DFT results

We ran r2SCAN on monoclinic Mo2W5V4 in C2/m and found that its magnetic moment is 0.00 μB per atom.
When D022 Ni3Nb is calculated with r²SCAN, for the best-conducting or the mean polarisation, the photon energy at which transitions between bands give an ε2 of 1 for the best-conducting or the mean polarisation is 0.44 eV.
We ran r2SCAN on monoclinic Au2BaSb2 in P21/m and found that its highest vibration at Γ, without the longitudinal shift is 154 cm⁻¹, its lowest optical vibration is 33 cm⁻¹ and its frequency of Ba in step with its own copies is 74.5 cm⁻¹.
When a (210)-oriented surface of C1b SnAuMn is calculated with r2SCAN, the surface energy is 1.11 J/m².
We ran r2SCAN on tetragonal Cu2Ti3 in P4/nmm and found that its density is 6.08 g/cm³, its energy above competing phases is 13 meV/atom, its cohesive energy is 4.48 eV/atom and its states at Fermi level is 0.54 per eV per atom.
We ran r²SCAN with independent particles and HSE06's gap on rhombohedral Ga4CdSb4Se in R3m and found that its spread of the onset of absorption between polarisations is 0.22 eV, its electronic permittivity by independent particles is 11.62, its limiting solar efficiency of a film 500 nm thick is 26.3 % and its absorption coefficient at 589 nm is 8.74 per μm.
When orthorhombic AgCaGe2 in Pnma is calculated with r²SCAN, from the Fermi surface, the mean plasma frequency is 3.32 eV.
When monoclinic AlIn2N3 in Cm is calculated with r2SCAN, the bulk modulus is 158 GPa.